Simulation summary

Within r²SCAN, intermetallic Nb3Pd2Cu (No. 123) is found to have an electrons per atom (filled shells, Nb 4d) of 4.3, a band centre from the Fermi level (filled shells, Nb 4d) of -2.19 eV, an electrons per atom (filled shells, Pd 4d) of 9.1, a band centre from the Fermi level (filled shells, Pd 4d) of -3.69 eV, an electrons per atom (filled shells, Cu 3d) of 9.6 and a band centre from the Fermi level (filled shells, Cu 3d) of -3.50 eV.
La6RuZn2 (Amm2) was studied in r²SCAN, where its electrons per atom (filled shells, La 5d) equals 2.4, its band centre from the Fermi level (filled shells, La 5d) equals -1.26 eV, its electrons per atom (filled shells, La 4f) equals 0.1, its band centre from the Fermi level (filled shells, La 4f) equals -1.14 eV, its electrons per atom (filled shells, Ru 4d) equals 7.3 and its band centre from the Fermi level (filled shells, Ru 4d) equals -2.12 eV.
intermetallic YSn2 (No. 65) was studied in r²SCAN, where its electrons per atom (filled shells, Y 4d) equals 2.2, its band centre from the Fermi level (filled shells, Y 4d) equals -2.25 eV, its electrons per atom (filled shells, Sn 5s) equals 1.4, its band centre from the Fermi level (filled shells, Sn 5s) equals -7.24 eV, its electrons per atom (filled shells, Sn 5p) equals 2.7 and its band centre from the Fermi level (filled shells, Sn 5p) equals -2.62 eV.
Within r²SCAN, hafnium palladium arsenide (HfPdAs) (No. 189) is found to have an electrons per atom (filled shells, As 4p) of 3.7 and a band centre from the Fermi level (filled shells, As 4p) of -5.09 eV.
C10H18BaN2O18 (C2/m) was studied in r²SCAN+rVV10, where its electrons per atom (filled shells, N 2p) equals 3.9, its band centre from the valence band top (filled shells, N 2p) equals -6.88 eV, its electrons per atom (filled shells, H 1s) equals 0.5 and its band centre from the valence band top (filled shells, H 1s) equals -6.61 eV.
scandium vanadium zinc carbide (Sc2V4Zn3C3) (No. 15) was studied in r²SCAN, where its electrons per atom (filled shells, C 2p) equals 3.3 and its band centre from the Fermi level (filled shells, C 2p) equals -3.90 eV.
rhombohedral yttrium oxychloride was studied in r²SCAN+rVV10, where its electrons per atom (filled shells, Y 4d) equals 1.2, its band centre from the valence band top (filled shells, Y 4d) equals -2.15 eV, its electrons per atom (filled shells, O 2p) equals 4.9, its band centre from the valence band top (filled shells, O 2p) equals -1.64 eV, its electrons per atom (filled shells, Cl 3p) equals 5.4 and its band centre from the valence band top (filled shells, Cl 3p) equals -1.47 eV.
Within r²SCAN, Au8Sn2Bi (C2/m) is found to have an electrons per atom (filled shells, Bi 6s) of 2.0, a band centre from the Fermi level (filled shells, Bi 6s) of -11.11 eV, an electrons per atom (filled shells, Bi 6p) of 3.2 and a band centre from the Fermi level (filled shells, Bi 6p) of -3.39 eV.
Within r²SCAN+rVV10, Cs4KNaSb2 (P-6m2) is found to have an electrons per atom (filled shells, Sb 5p) of 4.7 and a band centre from the valence band top (filled shells, Sb 5p) of -0.42 eV.
intermetallic NiRu2 (No. 15) was studied in r²SCAN, where its electrons per atom (filled shells, Ni 3d) equals 8.7, its band centre from the Fermi level (filled shells, Ni 3d) equals -2.15 eV, its electrons per atom (filled shells, Ru 4d) equals 7.2 and its band centre from the Fermi level (filled shells, Ru 4d) equals -3.32 eV.
C7H7ClN4O (No. 2) was studied in r²SCAN+rVV10, where its electrons per atom (filled shells, N 2p) equals 3.0, its band centre from the valence band top (filled shells, N 2p) equals -4.58 eV, its electrons per atom (filled shells, Cl 3p) equals 5.0 and its band centre from the valence band top (filled shells, Cl 3p) equals -3.35 eV.
Li2P2S6 (No. 12) was studied in r²SCAN, where its electrons per atom (filled shells, P 3p) equals 2.8, its electrons per atom (filled shells, S 3p) equals 4.6 and its band centre from the valence band top (filled shells, S 3p) equals -2.42 eV.